Computed values

crystal & symmetry & system & theory & remark & result & observed \\
\hline
KMoO$_{4}$ & No. 88 & - & PET-OMat-S (machine-learned potential) & - & atomic volume 17.2 A^3/atom & - \\
NbZr$_{2}$O$_{6}$ & No. 139 & - & DFT (PBE) & - & DOS near E$_{F}$ (about ±0.2 eV) 0.540 states/eV per atom & - \\
Hf$_{3}$Ta$_{2}$NbC$_{6}$ & No. 12 & +2% (001) biaxial strain, out-of-plane dimension fixed & DFT (PBE) & - & DOS near E$_{F}$ (about ±0.4 eV) 0.297 states/eV per atom; strain-induced change in total energy 18.86 meV atom⁻¹; average of the two in-plane principal stresses (tension taken as positive) 12.35 GPa & - \\
Ge$_{4}$S$_{5}$Se$_{3}$ & No. 8 & - & DFT (PBEsol) & - & ρ 4.711 g/cm³; ⟨d$_{NN}$⟩ 2.442 Å; length of lattice vector a 12.13 Å; b-axis length 6.908 Å; unit cell dimension c 7.062 Å; angle β between the conventional lattice vectors a and c 125.0 ° & - \\
α-quartz-type GaAsO$_{4}$ & No. 152 & - & PBE+D3(BJ) & doubtful: it includes the strain energy of another functional's geometry & E$_{f}$ -1.36 eV/atom & formation enthalpy = -240.6 kcal/mol (298 K) \\
In2GaAlO6 & R3 & -0.8% biaxial strain in the (0001) plane & WC & doubtful & hole effective mass m$_{h}$* harmonically averaged over directions 2.048 m₀ & - \\
CoPbH$_{3}$ & No. 63 & +2.4% (010) biaxial strain, out-of-plane dimension fixed & DFT-LDA & - & DOS near E$_{F}$ (about ±0.2 eV) 0.407 states/eV per atom; strain-induced change in total energy 6.722 meV atom⁻¹; average of the two in-plane principal stresses (tension taken as positive) 4.271 GPa & - \\
FePd3Cu3Al & P-4m2 & +2.4% biaxial strain in the (001) plane & DFT (PBE) & - & net spin moment 0.46 Bohr magnetons per atom & - \\
TiNbCN & No. 123 & using the ZrNbCN cell parameters & DFT (r2SCAN) & - & calculated band-gap energy 0.00 eV & - \\
Zr$_{4}$CP$_{4}$ & No. 139 & -0.75% isotropic strain within the (001) plane & DFT (PBEsol) & without LO-TO splitting & highest optical phonon frequency at Γ 423 1/cm & - \\
dolomite-type MgCdC$_{2}$O$_{6}$ & - & [1$\bar{1}$00], [0001] shear strain component = +3.6% & GLLB-SC & doubtful & hole effective mass m$_{h}$* harmonically averaged over directions 3.675 m₀ & - \\
CdMnS$_{2}$ & No. 12 & - & DFT-LDA & - & maximum atom-resolved spin moment 4.545 Bohr magnetons & - \\